Calculations on SrCaZn2O4 in Pmn21 with vdW-DF-cx (remark: doubtful: it includes the strain energy of another functional's geometry) yield an energy relative to the composition-weighted average of SrZnO2 and CaZnO2 in their Pnma forms of 14.93 meV per atom.